amorphous SiO₂ with 4.1×10¹⁴ OH/cm², reaction O-H* + MoOF4 → O-MoOF3* + HF at a full inhibitor layer of bis(dimethylamino)dimethylsilane (bound by SiMe2(NMe2)2 + H* → SiC4H12N* + C2H7N; 2.1 per nm²), at a gas pressure of 10 Pa, in a 1.45 nm² simulation cell | transition-state theory on r2SCAN+rVV10 (remark: not checked against measurements; one patch of a glass that a learned potential made; the slab has a lower form; with estimated vibrations) | Arrhenius activation energy of the reaction from the adsorbed state at 400 °C: 1.19 eV | log₁₀ of the Arrhenius prefactor for the surface reaction starting from the adsorbed state, in s⁻¹, at 400 °C: 13.2 | log10 of the forward rate constant from the adsorbed state (s⁻¹) at 400 °C: 4.3 | log10 of the rate constant of the reverse reaction in s⁻¹ at 400 °C: 11.1 | log10 of the reaction probability at 400 °C: -5.6